Simulation summary

When the point defect Va_{Se}× (next to 3 Cu and 1 Si) in Cu₂Se₃Si in #44 (30-atom supercell) is calculated with DFT-LDA, the density of states within about 0.4 eV of the Fermi energy is 0.166 states/eV per atom.